Calculated properties

Al(CH3)2Cl adsorbed on Al-terminated θ-CuAl2(001) precovered with 3.8 (Cp) per nm², 1.83 nm² cell by optB88-vdW//rev-vdW-DF2 (remark: the same calculation in rev-vdW-DF2 missed its lab check on clean surfaces; the surface itself rearranges; an adsorbed state may be short-lived; the search may have missed a lower arrangement of the layer; the clean surface's cell may differ in width; it binds differently on the clean surface) → weakening of adsorption relative to the clean surface (positive if weaker) 0.36 eV
polar Pca2_1 Hf<sub>0.5</sub>Zr<sub>0.5</sub>O<sub>2</sub>(111) slab between the (0001) faces of two ruthenium electrodes shorted together, 6 cation planes thick, ordered alloy, hcp Ru strained to fit the film, abrupt single-domain model, polarization counted from cubic fluorite, with Sc in place of all the outermost cations and 1/2 O removed for each outermost cation at its top interface, polarized away from the top interface, planes counted from the interface that the polarization points away from by r2SCAN+rVV10 (remark: not checked against measurements) → cation–anion polar displacement along the film normal in cation plane 2 0.15 Å, cation–anion polar displacement along the film normal in cation plane 3 0.16 Å, cation–anion polar displacement along the film normal in cation plane 4 0.17 Å, cation–anion polar displacement along the film normal in cation plane 5 0.16 Å, cation–anion polar displacement along the film normal in cation plane 6 0.21 Å
gaseous SF5, name: sulfur pentafluoride by G0W0@ωB97X-D3(BJ)//ωB97X-D3(BJ) (remark: not checked against measurements) → binding energy of occupied level 1 counted down from the HOMO, degenerate levels counted once 11.7 eV, binding energy of occupied level 2 counted down from the HOMO, degenerate levels counted once 15.4 eV, binding energy of occupied level 3 counted down from the HOMO, degenerate levels counted once 16.3 eV, binding energy of occupied level 4 counted down from the HOMO, degenerate levels counted once 16.6 eV, binding energy of occupied level 5 counted down from the HOMO, degenerate levels counted once 17.4 eV, binding energy of occupied level 6 counted down from the HOMO, degenerate levels counted once 18.0 eV
W(CO)<sub>6</sub> on the fluorinated (111) surface of bixbyite Y<sub>2</sub>O<sub>3</sub> carrying 3.1 bridging F atoms per nm², coverage 0.52 per nm², intact by ωB97M-V//r2SCAN+rVV10 (remark: not checked against measurements) → adsorption energy, negative when adsorption is favourable -1.19 eV
a-In–Ga–Zn–O with cation ratio In:Ga:Zn = 2:1:2, Ga atom (with a share of the trapped electrons; neighbours O at 1.91, 1.96 and 2.01 Å; nearest metal In at 2.78 Å; 1.56 Å from the defect) at an O vacancy with one H 2.2 Å away (charge -1; as H on metal; the missing O was bonded to 3 In and 1 Ga; the metals nearest to the vacant site are Ga at 1.6 Å, In at 2.2 Å, In at 2.5 Å, In at 2.5 Å and Ga at 3.4 Å) by HSE06 ΔSCF on r2SCAN geometries (remark: not checked against measurements; a learned potential made the glass; it may ionize in a larger cell; metals trap two of the electrons, and in HSE06 such forms are almost never as stable as charge +1; without the cell's charged background, about 0.2 eV higher per unit of positive charge) → ΔE<sub>B</sub>(Ga 2p) with respect to the pristine-film Ga average -0.47 eV
hydroxylated α-Al2O3(0001), with 15.3 bridging OH per nm², band of the Mo-O stretch of O bonded to Al and Mo (one mode per cell) at the reacting site after the step O-MoCl4* + H2O → O-MoCl3(OH)* + HCl (earlier: MoCl5 binds at O-H and loses Cl as HCl), 1.4 nm² cell by r2SCAN+rVV10 (remark: not checked against measurements; the product may have lower forms) → IR intensity per cell from the dynamic dipole normal to the surface 130 km/mol
C in #227, C self-interstitial paired with Al on a lattice site (C<sub>i</sub>–Al<sub>C</sub>), in its lowest form at each charge by DFT-r2SCAN → lowest eigenvalue of the elastic dipole tensor in charge state 0 (positive for lattice expansion) 24.8 eV, intermediate eigenvalue of the elastic dipole tensor in charge state 0 (positive for lattice expansion) 55.0 eV, largest principal value of the elastic dipole tensor in charge state 0 (positive for lattice expansion) 83.7 eV
beta-Ga2O3 in C2/m, P on O's site, on the O site with 3 Ga neighbours at a mean 1.91 Å, net spin 0 μB at charge +1 and 1 μB at charge 0, in a metastable form at charge +1 by HISS (remark: a lower electronic state was found; one charge is never the lowest (negative U); one vibration describes it poorly; the host also self-traps holes; such values missed their lab check) → full width at half maximum of the emission band at 0 K for hole capture at charge 0 0.39 eV
bare Ni(111), ordered monolayer of the thiol C12H10S (R-SH → RS* + ½ H2, R = biphenyl-4-yl), 3.21 molecules per nm², 1 per cell by r2SCAN+rVV10 on rev-vdW-DF2 geometries (remark: not checked against measurements) → average reaction energy per adsorbate (uncoated surface and gas as reference, negative = favourable) -2.53 eV, WF of the uncoated surface 5.01 eV
the product complex of the gas-phase abstraction Ti(CH3CH(CH3)O)4 + OH → Ti(CH3CH(CH2)O)(CH3CH(CH3)O)3 + H2O, doublet by PBE0-D3(BJ)//ωB97X-D3(BJ) (remark: not checked against measurements) → ΔH(298 K) relative to separated reactants -90.8 kJ mol⁻¹
TiF<sub>4</sub> adsorbed on the Si-terminated (111) face of C54-type TiSi<sub>2</sub> after preadsorption of 5.9 I atoms per nm², 1.36 nm² cell by RPBE//rev-vdW-DF2 (remark: the same calculation in rev-vdW-DF2 missed its lab check on clean surfaces; the layer has a lower arrangement that the search missed) → surface binding energy of the adsorbate, E<sub>b</sub> (negative if bound) 0.27 eV, weakening of adsorption relative to the clean surface (positive if weaker) 0.18 eV
bare buckled-dimer Si(100)-p(2×2) surface, band of the Hf-N stretch of N bonded to two C and Hf (mixed with the rock of CH3 bonded to C; 2 modes per cell) at the reacting site after the step Hf(NEtMe)4 → Hf(NEtMe)3* + NEtMe*, 1.2 nm² cell by r2SCAN+rVV10 (remark: the product may have lower forms) → harmonic vibrational frequency (intensity-weighted average) 581 cm⁻¹, harmonic wavenumber with deuterium substituted for hydrogen 505 cm⁻¹
free pair of neutral lanthanum and lead atoms, lowest electronic state found, head-on collision, by centre-of-mass energy by scalar-relativistic ωB97M-V (remark: not checked against measurements) → minimum interatomic separation R<sub>min</sub> in a collision at 300 eV 1.056 Å, minimum interatomic separation R<sub>min</sub> in a collision at 1000 eV 0.792 Å, minimum interatomic separation R<sub>min</sub> in a collision at 3000 eV 0.582 Å
rutile SnO<sub>2</sub> in #136, In incorporated on the Sn sublattice paired with F incorporated on the O sublattice (In<sub>Sn</sub>–F<sub>O</sub>), charge +1, spin 1/2, about Cs symmetry, nucleus: Sn with 6 O at 2.04 to 2.09 Å, 4.79 Å from the atom with the most spin, mean of 2 alike by DD-PBE0 on HSE06 geometries (remark: the isotropic part lacks core polarization) → isotropic ¹¹⁹Sn hyperfine coupling constant A<sub>iso</sub> 16.6 MHz, anisotropic ¹¹⁹Sn hyperfine coupling constant b (A∥ = a + 2b) -0.91 MHz
VSi2 in P6222, S migration by the interstitial mechanism, on the way S takes a site of Si and pushes that atom out by r2SCAN+rVV10 on rescaled r2SCAN geometries (remark: not checked against measurements; an unconverged hop may be higher; reaching this path from the most stable site may cost more) → activation barrier for 3D migration neglecting zero-point vibrational energy 0.92 eV, E<sub>m</sub> for 3D diffusion (incl. r2SCAN ZPE) 0.92 eV
w-AlN, H interstitial paired with Y incorporated on the Al sublattice (H<sub>i</sub>–Y<sub>Al</sub>), charge 0, spin 1/2, about Cs symmetry, nucleus: N with 4 Al at 1.89 to 1.93 Å and 1 H at 2.04 Å, 2.04 Å from the atom with the most spin, mean of 2 alike by DFT-HSE06 (remark: this charge is never the stable one) → ¹⁴N isotropic hyperfine coupling constant 16.2 MHz, axial part b of the ¹⁴N hyperfine interaction (A∥ = a<sub>iso</sub> + 2b) 4.71 MHz, C<sub>Q</sub>(¹⁴N) 0.31 MHz, asymmetry parameter η 0.47, atomic spin population (Voronoi partitioning) 0.086 electrons, integrated s spin density inside the atomic PAW sphere 0.007 electrons
Al<sub>7</sub>BN<sub>8</sub> in #8, Pd incorporated on the Al sublattice (Pd<sub>Al</sub>), an ordered alloy, on the 4b site with 4 N neighbours at a mean 1.90 Å by G0W0@r2SCAN + r2SCAN relaxation energies (remark: less sure for a partly filled d or f shell; a charge may not be stable; the host's gap may be too narrow; not converged with the cell's size; not checked against measurements) → transition level ε(3+/2+) measured from the VBM 1.07 eV, transition level ε(2+/+) measured from the VBM 1.31 eV, transition level ε(+/0) measured from the VBM 1.53 eV
CH3CCHCCH2 adsorbed on Al-terminated NiAl(100) by optB88-vdW//rev-vdW-DF2 (remark: the same calculation in rev-vdW-DF2 missed its lab check) → formation energy relative to CH<sub>4</sub>(g) and H<sub>2</sub>(g) 3.60 eV
outward S diffusion at ScSi(010) (Sc-terminated), axes c < a < b, 1.7 S atoms/nm², from its most stable site 2.15 to 4.3 Å deep to that up to 2.15 Å deep by RPBE on rescaled rev-vdW-DF2 geometries (remark: not checked against measurements; metastable, as a structure with a displaced host atom lies over 1 eV lower; a whole plane shifted sideways, so it may depend on the slab's size; a lower route may have been missed; the saddle leads to a state with a displaced host atom; not the effective barrier, as the route passes a lower minimum that would trap the atom) → transition-state energy relative to the initial state, excluding zero-point energy 1.21 eV
interstitial O in loosely packed, low-density amorphous InGaZnO<sub>4</sub> (5.53 g/cm³), at a site where it rests at charge 0 as a peroxide ion, with O bonded to Ga at 1.94 Å, In at 2.19 Å, and O bonded to Ga at 2.02 Å, In at 2.14 Å by DD-PBE0 (remark: a learned potential made the glass; not checked against measurements, and a related check on crystals missed; a single hole may be bound too weakly; one site in one model) → effective correlation energy U -1.17 eV
HfSiO4 in I41/amd, La on Hf's site, charge +1, spin 1, about C1 symmetry, nucleus: O with 1 Si at 1.60 Å, 1 Hf at 2.12 Å and 1 La at 2.44 Å, 2.41 Å from the atom with the most spin by r2SCAN on HSE06 geometries (remark: the defect's images may have set the spin's place) → quadrupolar coupling constant χ of oxygen-17 3.54 MHz, atomic spin population (Voronoi partitioning) 0.106 electrons
Ge<sub>4</sub>SeS<sub>3</sub> in #2, Li interstitial (Li<sub>i</sub>), an ordered alloy by DD-RSH-CAM → nearest-neighbour Li–S distance, charge state +1 2.32 Å
monoclinic HfO2 in P21/c, S on O's site next to Sc on Hf's site, charge 0, spin 1/2, on the O site with 3 Hf at a mean 2.08 Å, about C1 symmetry, nucleus: O with 4 Hf at 2.15 to 2.26 Å, 2.84 Å from the atom with the most spin by DD-PBE0 on HSE06 geometries (remark: this charge is never the stable one) → a<sub>iso</sub>(¹⁷O) -16.1 MHz, electron–nuclear dipolar coupling constant T for ¹⁷O (A∥ = A<sub>iso</sub> + 2T) -6.98 MHz, quadrupolar coupling constant χ of oxygen-17 -0.57 MHz, atomic spin population (Voronoi partitioning) 0.046 electrons
a-In<sub>2</sub>O<sub>3</sub>, In atom (bonded to 6 O; 3.24 Å from the defect) at two interstitial H from a split H2 (charge 0; as one H on metal and a hydroxyl; the metals nearest to either H are In at 1.9 Å, In at 2.1 Å, In at 2.6 Å, In at 2.6 Å and In at 3.1 Å) by DFT-r2SCAN (remark: not checked against measurements; a learned potential made the glass; includes a lasting rearrangement of the glass; with the core hole its sign may differ) → ΔE<sub>B</sub>(In 1s, initial state) with respect to the pristine-film In average -0.09 eV, In 1s binding energy shift in the initial-state approximation, relative to the same atom without the defect -0.13 eV
monoclinic ZrO2 in P21/c, Y on Zr's site, charge 0, spin 1/2, about C1 symmetry, nucleus: O with 3 Zr at 2.05 to 2.16 Å, 2.7 Å from the atom with the most spin by DFT-HSE06 (remark: a lower, rearranged state exists) → a<sub>iso</sub>(¹⁷O) -2.61 MHz, electron–nuclear dipolar coupling constant T for ¹⁷O (A∥ = A<sub>iso</sub> + 2T) -4.44 MHz, quadrupolar coupling constant χ of oxygen-17 -0.49 MHz, asymmetry parameter η 0.87, atomic spin population (Voronoi partitioning) 0.023 electrons, integrated s spin density inside the atomic PAW sphere 0.001 electrons
amorphous ternary oxide containing indium and gallium in a mole ratio of 1 to 2, O atom (bonded to 1 In and 2 Ga; 3.98 Å from the defect) at an O vacancy holding two H (charge 0; as two H on metals; the missing O was bonded to 2 In and 1 Ga; nearest metals Ga at 1.9 Å, Ga at 2.7 Å, In at 2.9 Å, Ga at 3.2 Å and In at 3.3 Å) by HSE06 on r2SCAN geometries (remark: such values missed their lab check; a learned potential made the glass) → ¹⁷O quadrupolar coupling constant C_Q 6.13 MHz
AuAl2 in Fm-3m, La migration by the vacancy mechanism, on Al's site, paired with a vacancy of Al by RPBE on r2SCAN geometries (remark: not checked against measurements; an upper bound; activation energies built on it missed their lab check) → migration barrier in all three dimensions 1.25 eV
wet-etch reaction in which liquid water breaks the Ge-Ge bond of germanium modeled as a Ge(GeH<sub>3</sub>)(OH)F-GeH<sub>3</sub> cluster, 3 further explicit waters, in pure water, associative path by ωB97M-V/C-PCM//B3LYP-D4 (remark: this method missed its lab check; in ωB97M-V/SMD it lies below a neighboring minimum, so is no barrier from that side) → Gibbs energy change at 25 °C on going from the separated reactants to transition state 1 (Ge-O formation accompanied by 2 H transfers) 67.0 kJ mol⁻¹, TS3 free energy referenced to the free reactants (H transfer, 25 °C) 135.8 kJ mol⁻¹
Ta(NMe2)5 adsorbed on bare wurtzite ZnO(10-10), coverage 0.54 per nm², intact by r2SCAN+rVV10 → shortest Ta-O bond length between adsorbate and surface 2.12 Å, shortest N-Zn bond length between adsorbate and surface 2.04 Å, largest change in d(Ta–N) from the free to the adsorbed molecule 0.256 Å, largest change in d(C–N) from the free to the adsorbed molecule 0.037 Å
amorphous ternary oxide containing indium and gallium in a mole ratio of 2 to 1, O atom (bonded to 2 In and 2 Ga; to 1 In and 2 Ga without the defect; 2.59 Å from the defect) at an O vacancy holding one H (charge -1; as H on metal; the missing O was bonded to 2 In and 1 Ga; nearest metals Ga at 1.5 Å, In at 2.0 Å, In at 2.6 Å, In at 3.2 Å and Ga at 3.2 Å) by HSE06 on r2SCAN geometries (remark: such values missed their lab check; a learned potential made the glass; it may ionize in a larger cell; metals trap two of the electrons, and in HSE06 such forms are almost never as stable as charge +1) → ¹⁷O quadrupolar coupling constant C_Q -2.29 MHz
Si2N2O in Cmc21, Sc on Si's site, charge 0, spin 1/2, about C1 symmetry, nucleus: O with 2 Si at 1.61 to 1.64 Å, 2.64 Å from the atom with the most spin by r2SCAN on HSE06 geometries → quadrupolar coupling constant χ of oxygen-17 -4.87 MHz, atomic spin population (Voronoi partitioning) 0.028 electrons
NH2 adsorbed on GaN(0001), with H on three in four of the top Ga atoms, coverage 0.95 per nm², intact by r2SCAN+rVV10 (remark: the slab has an unscreened polarization field; at best metastable, as a reacted form is lower in r2SCAN+rVV10) → shortest N-Ga bond length between adsorbate and surface 1.98 Å, largest change in d(N–H) from the free to the adsorbed molecule -0.008 Å